First-principles data

With HSE, we obtain for cadmium hafnium nitride (CdHf$_{3}$N$_{4}$) (Pm-3m, No. 221) a N(E) within ~0.2 eV of E$_{F}$ of 0.128 states/eV per atom. With GGA-PBEsol, we obtain for Mg$_{4}$S$_{2}$SeTe (Cm, No. 8) (remark: doubtful) a harmonic average of the effective mass of holes over crystal directions of 0.428 m₀.